DFT results

According to r2SCAN+U+rVV10, RbTl2MoBr6 (space group P21/c) has a sizes of spin moments (with spin-orbit coupling, Mo) of 2.31 μB and a net spin moment (with spin-orbit coupling) of 3.00 μB per formula unit.
According to r²SCAN, AmTiO3Cl (space group C2/m, monoclinic) has a sizes of spin moments (with spin-orbit coupling, Am) of 5.10 μB and a net spin moment (with spin-orbit coupling) of 5.83 μB per formula unit.
At the r²SCAN level, PbCeOS2 (space group P4/nmm, tetragonal) shows a sizes of spin moments (with spin-orbit coupling, Ce) of 0.40 μB.
According to r²SCAN, La2NiRh4Sn3 (space group P-4m2, tetragonal) has a sizes of spin moments (with spin-orbit coupling, Ni) of 0.57 μB and a net spin moment (with spin-orbit coupling) of 0.69 μB per formula unit.